Calculated properties

ThCr2Si2-type Co<sub>2</sub>PrSi<sub>2</sub> (I4/mmm); DFT-PBE (remark: doubtful: the cell may not be fully relaxed); cell length a: 3.915 Å; unit-cell edge length c: 10.04 Å; mass density: 6.801 g/cm3; mean nearest-neighbour (NN) spacing: 2.442 Å; shortest Si–neighbor distance in the first coordination shell: 2.285 Å; maximum first-shell Si–neighbour separation r<sub>max</sub>: 2.285 Å
Cd5Sn (R32), +2% biaxial strain in the (0001) plane; DFT-PBEsol (remark: doubtful); energy difference ΔE with respect to the unstrained lattice: 2.611 meV per atom